| compound | symmetry | method | total energy with respect to the Pm-3m structure [meV atom⁻¹] |
|---|---|---|---|
| YAlO3 (yttrium monoaluminate) | Pnma | DFT-PBE | -138.2 |